DFT results

C₁₈H₂₂MgO₁₄ (space group No. 2)
functional: r²SCAN
r2SCAN gap without SOC: 3.43 eV

BiKrF₇ (space group No. 14)
functional: r²SCAN
r2SCAN gap without SOC: 3.25 eV

SrLa2HfO6 (space group R3)
functional: r²SCAN
r2SCAN gap without SOC: 4.72 eV

CsSb2F7 (space group C2/c)
functional: r²SCAN
r2SCAN gap without SOC: 4.91 eV

KSbO(OH)₄ (space group No. 2)
functional: r²SCAN
r2SCAN gap without SOC: 4.12 eV

C₉H₁₀AsNO₄ (space group No. 2)
functional: r²SCAN
r2SCAN gap without SOC: 3.22 eV

CaMgPuO₆ (space group No. 163)
functional: r²SCAN
r2SCAN gap without SOC: 0.54 eV

Cs2BaI2Cl2 (space group I4/mmm)
functional: r²SCAN
r2SCAN gap without SOC: 4.62 eV

NbSe₂I₂ (space group No. 12)
functional: r²SCAN
r2SCAN gap without SOC: 1.17 eV

ordered Ba₀.₇₅Sr₀.₂₅O (space group No. 221)
functional: r²SCAN
r2SCAN gap without SOC: 2.51 eV

Cu₅PSe₄Cl₂ (space group No. 38)
functional: r²SCAN
r2SCAN gap without SOC: 0.92 eV

SrLaAuTe₂Se (space group No. 63)
functional: r²SCAN
r2SCAN gap without SOC: 1.20 eV